According to r2SCAN+rVV10, tetragonal Mg₄MnTe₅ [I4̄, tetragonal] has an n-type DOS effective mass of 1.7 mₑ, an electron effective density of states (Nc) at 300 K of 5.7e+19 per cm³, an energy of the next same-spin conduction band above the lowest conduction band of 0.00 eV, a hole effective mass mh* of 1.7 mₑ, a mh* (DOS) of 4.4 mₑ and a VB effective density of states at 300 K of 2.3e+20 per cm³.
According to r2SCAN+rVV10, triclinic C₁₃H₆F₅N [P1̄, triclinic] has an n-type DOS effective mass of 1.9 mₑ, an electron effective density of states (Nc) at 300 K of 6.4e+19 per cm³, a ΔE to next CB of 0.31 eV, a hole effective mass mh* of 3.5 mₑ, a mh* (DOS) of 6.4 mₑ and a VB effective density of states at 300 K of 4.1e+20 per cm³.
At the r2SCAN+rVV10 level, monoclinic C₄H₁₄Cl₂N₂Pd [P2₁/c, monoclinic] shows an n-type DOS effective mass of 14 mₑ, an electron effective density of states (Nc) at 300 K of 1.3e+21 per cm³, a ΔE to next CB of 0.00 eV, a hole effective mass mh* of 50 mₑ, a mh* (DOS) of 23 mₑ and a VB effective density of states at 300 K of 2.8e+21 per cm³.
According to r2SCAN meta-GGA, Na3SeF [Pm-3m] has an n-type DOS effective mass of 0.29 mₑ, an electron effective density of states (Nc) at 300 K of 3.9e+18 per cm³, a ΔE to next CB of 2.70 eV, a hole effective mass mh* of 1.2 mₑ, a mh* (DOS) of 5.3 mₑ and a VB effective density of states at 300 K of 3.1e+20 per cm³.
According to r2SCAN+rVV10, monoclinic Ba₂CaSnS₄ [P2/m, monoclinic] has an n-type DOS effective mass of 0.73 mₑ, an electron effective density of states (Nc) at 300 K of 1.6e+19 per cm³, a ΔE to next CB of 0.00 eV, a hole effective mass mh* of 0.67 mₑ, a mh* (DOS) of 0.76 mₑ and a VB effective density of states at 300 K of 1.7e+19 per cm³.
At the r2SCAN meta-GGA level, orthorhombic NaPdUSe₃ [Cmcm, orthorhombic] shows an n-type DOS effective mass of 3.8 mₑ, an electron effective density of states (Nc) at 300 K of 1.9e+20 per cm³, an energy of the next same-spin conduction band above the lowest conduction band of 0.00 eV, a hole effective mass mh* of 3.0 mₑ, a mh* (DOS) of 10 mₑ and a VB effective density of states at 300 K of 8.3e+20 per cm³.
According to r2SCAN meta-GGA, cubic Ba₂LaOsO₆ [Fm3̄m, cubic] has an n-type DOS effective mass of 1.5 mₑ, an electron effective density of states (Nc) at 300 K of 4.8e+19 per cm³, an energy of the next same-spin conduction band above the lowest conduction band of 0.58 eV, a hole effective mass mh* of 2.0 mₑ, a mh* (DOS) of 3.0 mₑ and a VB effective density of states at 300 K of 1.3e+20 per cm³.
According to r2SCAN+U, YCr(BO3)2 [R-3] has an n-type DOS effective mass of 3.6 mₑ, an electron effective density of states (Nc) at 300 K of 1.7e+20 per cm³, an energy of the next same-spin conduction band above the lowest conduction band of 0.37 eV, a separation between Ec↑ and Ec↓ of 0.90 eV, a hole effective mass mh* of 2.8 mₑ and a mh* (DOS) of 4.4 mₑ.
According to r2SCAN meta-GGA, rhombohedral Cs₃NaIrO₆ [R3̄c, rhombohedral] has an n-type DOS effective mass of 9.2 mₑ, an electron effective density of states (Nc) at 300 K of 7e+20 per cm³, an energy of the next same-spin conduction band above the lowest conduction band of 0.00 eV, a hole effective mass mh* of 12 mₑ, a mh* (DOS) of 10 mₑ and a VB effective density of states at 300 K of 8.1e+20 per cm³.
According to r2SCAN+rVV10, trigonal TlInThCl₆ [P3̄1c, trigonal] has an n-type DOS effective mass of 7.6 mₑ, an electron effective density of states (Nc) at 300 K of 5.2e+20 per cm³, a ΔE to next CB of 0.00 eV, a hole effective mass mh* of 8.1 mₑ, a mh* (DOS) of 5.1 mₑ and a VB effective density of states at 300 K of 2.9e+20 per cm³.
According to r2SCAN meta-GGA, tetragonal CeCdAsN [P4/nmm, tetragonal] has an n-type DOS effective mass of 14 mₑ, an electron effective density of states (Nc) at 300 K of 1.3e+21 per cm³, a ΔE to next CB of 0.00 eV, a hole effective mass mh* of 0.40 mₑ, a mh* (DOS) of 0.91 mₑ and a VB effective density of states at 300 K of 2.2e+19 per cm³.
At the r2SCAN+U level, orthorhombic Rb₂Fe₂O(AsO₄)₂ [Pnma, orthorhombic] shows an n-type DOS effective mass of 4.7 mₑ, an electron effective density of states (Nc) at 300 K of 2.6e+20 per cm³, an energy of the next same-spin conduction band above the lowest conduction band of 0.04 eV, a hole effective mass mh* of 2.8 mₑ, a mh* (DOS) of 3.3 mₑ and a VB effective density of states at 300 K of 1.5e+20 per cm³.
According to r2SCAN meta-GGA, rhombohedral Na₇PaS₆ [R3, rhombohedral] has an n-type DOS effective mass of 27 mₑ, an electron effective density of states (Nc) at 300 K of 3.6e+21 per cm³, a ΔE to next CB of 0.21 eV, a hole effective mass mh* of 8.8 mₑ, a mh* (DOS) of 14 mₑ and a VB effective density of states at 300 K of 1.3e+21 per cm³.
At the r2SCAN+U+rVV10 level, monoclinic K₄Ti₄OBr₁₂ [C2/m, monoclinic] shows an n-type DOS effective mass of 11 mₑ, an electron effective density of states (Nc) at 300 K of 8.8e+20 per cm³, an energy of the next same-spin conduction band above the lowest conduction band of 0.46 eV, a hole effective mass mh* of 6.7 mₑ, a mh* (DOS) of 5.9 mₑ and a VB effective density of states at 300 K of 3.6e+20 per cm³.
According to r2SCAN+rVV10, trigonal NaTlReCl₆ [P3̄1c, trigonal] has an n-type DOS effective mass of 6.3 mₑ, an electron effective density of states (Nc) at 300 K of 4e+20 per cm³, an energy of the next same-spin conduction band above the lowest conduction band of 0.00 eV, a hole effective mass mh* of 3.8 mₑ, a mh* (DOS) of 4.4 mₑ and a VB effective density of states at 300 K of 2.3e+20 per cm³.
According to r2SCAN meta-GGA, Na2FeS2 [Ibam] has an n-type DOS effective mass of 8.5 mₑ, an electron effective density of states (Nc) at 300 K of 6.2e+20 per cm³, an energy of the next same-spin conduction band above the lowest conduction band of 0.00 eV, a hole effective mass mh* of 6.7 mₑ, a mh* (DOS) of 12 mₑ and a VB effective density of states at 300 K of 1e+21 per cm³.
According to r2SCAN meta-GGA, orthorhombic sodium aluminum tetrafluoride [Cmcm, orthorhombic] has an n-type DOS effective mass of 0.58 mₑ, an electron effective density of states (Nc) at 300 K of 1.1e+19 per cm³, a ΔE to next CB of 2.65 eV, a hole effective mass mh* of 3.6 mₑ, a mh* (DOS) of 8.8 mₑ and a VB effective density of states at 300 K of 6.5e+20 per cm³.
At the r2SCAN+rVV10 level, orthorhombic CsNa₂As [Pmmn, orthorhombic] shows an n-type DOS effective mass of 0.15 mₑ, an electron effective density of states (Nc) at 300 K of 1.5e+18 per cm³, a ΔE to next CB of 0.71 eV, a hole effective mass mh* of 1.2 mₑ, a mh* (DOS) of 2.1 mₑ and a VB effective density of states at 300 K of 7.9e+19 per cm³.
According to r2SCAN+U+rVV10, monoclinic RbMnFeCl₅ [C2/c, monoclinic] has an n-type DOS effective mass of 19 mₑ, an electron effective density of states (Nc) at 300 K of 2.1e+21 per cm³, an energy of the next same-spin conduction band above the lowest conduction band of 0.00 eV, a hole effective mass mh* of 6.1 mₑ, a mh* (DOS) of 4.3 mₑ and a VB effective density of states at 300 K of 2.2e+20 per cm³.
At the r2SCAN meta-GGA level, tetragonal RbCuMnSe₂ [I4̄m2, tetragonal] shows an n-type DOS effective mass of 0.30 mₑ, an electron effective density of states (Nc) at 300 K of 4.1e+18 per cm³, an energy of the next same-spin conduction band above the lowest conduction band of 0.22 eV, a hole effective mass mh* of 1.2 mₑ, a mh* (DOS) of 2.8 mₑ and a VB effective density of states at 300 K of 1.2e+20 per cm³.
According to r2SCAN+rVV10, orthorhombic NbPOCl₈ [Pnma, orthorhombic] has an n-type DOS effective mass of 22 mₑ, an electron effective density of states (Nc) at 300 K of 2.5e+21 per cm³, a ΔE to next CB of 0.00 eV, a hole effective mass mh* of 14 mₑ, a mh* (DOS) of 13 mₑ and a VB effective density of states at 300 K of 1.2e+21 per cm³.
At the r2SCAN meta-GGA level, YbBiGeO5 [Pbca] shows an n-type DOS effective mass of 31 mₑ, an electron effective density of states (Nc) at 300 K of 4.3e+21 per cm³, an energy of the next same-spin conduction band above the lowest conduction band of 0.00 eV, a hole effective mass mh* of 33 mₑ, a mh* (DOS) of 14 mₑ and a VB effective density of states at 300 K of 1.4e+21 per cm³.
According to r2SCAN+rVV10, tetragonal CaIn₂Se₄ [I422, tetragonal] has an n-type DOS effective mass of 0.84 mₑ, an electron effective density of states (Nc) at 300 K of 1.9e+19 per cm³, a ΔE to next CB of 1.35 eV, a hole effective mass mh* of 0.74 mₑ, a mh* (DOS) of 2.1 mₑ and a VB effective density of states at 300 K of 7.6e+19 per cm³.
According to r2SCAN meta-GGA, monoclinic RbPa(BO₃)₂ [C2/c, monoclinic] has an n-type DOS effective mass of 44 mₑ, an electron effective density of states (Nc) at 300 K of 7.2e+21 per cm³, a ΔE to next CB of 0.00 eV, a hole effective mass mh* of 4.1 mₑ, a mh* (DOS) of 11 mₑ and a VB effective density of states at 300 K of 9.3e+20 per cm³.